[PBEsol on HSE06 geometries] c-Si, Ge_Si-Zn_Si, charge +1, spin 3/2, about C3v symmetry, nucleus: Si with 3 Si at 2.34 Å and 1 Zn at 2.44 Å, 2.44 Å from the atom with the most spin, mean of 3 alike (remark: the ground state is unsure; probably depends on the cell's size; sensitive to the k-mesh; the isotropic part lacks core polarization): ²⁹Si Fermi contact term = -14.1 MHz, anisotropic part b of the silicon-29 hyperfine interaction (where A∥ = a + 2b) = -6.28 MHz
[hybrid DFT (HSE06)] zinc-blende Si0.5Ge0.5, point defect Pt_Si, an ordered alloy, in its lowest form at each charge (remark: the same atoms are lower as another defect; the spin is unsure; not checked against measurements): CTL (+1/0) referenced to the valence band edge, cell volume changed hydrostatically by -1.5% = 0.250 eV, CTL (+1/0) referenced to the valence band edge, cell volume changed hydrostatically by +1.5% = 0.263 eV, (+1/0) transition level above the valence band maximum under +2% biaxial (001) in-plane strain, for the lowest-energy orientation = 0.033 eV, ε(+1/0) − E_VBM for the lowest-energy orientation under [110] uniaxial stress at -1% strain = 0.135 eV, ε(+1/0) − E_VBM for the lowest-energy orientation under [110] uniaxial stress at +1% strain = 0.206 eV
[DFT-PBEsol] C (Fd-3m), Sb migration by the interstitial mechanism, path: the lowest for long-range travel, charge 0: migration barrier = 5.66 eV
[transition-state theory on r2SCAN+rVV10] amorphous HfO2 with 6.7 OH per nm², trimethoxy(propyl)silane adsorbed, 1.19 nm² cell (remark: not checked against measurements; one patch of a glass that a learned potential made): Arrhenius parameter Ea of molecular desorption at 250 °C = 1.42 eV, log10 of the desorption prefactor of the molecularly adsorbed species in s⁻¹ at 250 °C = 20.7, log10 k_des (k_des in s⁻¹) for desorption of the intact molecule at 150 °C = 3.7, log10 k_des (k_des in s⁻¹) for desorption of the intact molecule at 250 °C = 7.0, log10 k_des (k_des in s⁻¹) for desorption of the intact molecule at 350 °C = 9.2, log10 k_des (k_des in s⁻¹) for desorption of the intact molecule at 450 °C = 10.7